an O vacancy near the interface of SiO2 on Si(001) (model 2) (0.3 Å into the amorphous SiO2 from interface 1, total charge +1, reaction: among the atoms of Si-H-Si, a step that breaks Si-H and forms Si-Si and O-H) was studied in r2SCAN (remark: one path at one site in one model; not checked against measurements), where its reaction energy, ΔE equals 0.96 eV.